First-principles data

We ran r2SCAN shifted to the HSE06 gap on Ag1 Cr1 S4 Ti1 (space group Cm) and found that its refractive index n (λ → ∞) is 3.43, its clamped-ion dielectric permittivity ε(∞) is 11.7, its index of refraction at 589 nm is 3.59, its birefringence in the long-wavelength limit is 0.359, its double refraction for 589 nm light is 0.949 and its photon energy hν at the 1 per micron onset of direct absorption is 1.16 eV.
We ran r2SCAN+U+rVV10 shifted to the HSE06 gap on Cl8 Na5 Ti1 (space group Cmmm) and found that its refractive index n (λ → ∞) is 1.64, its clamped-ion dielectric permittivity ε(∞) is 2.70, its index of refraction at 589 nm is 1.67, its birefringence in the long-wavelength limit is 0.027, its double refraction for 589 nm light is 0.032 and its Abbe number is 34.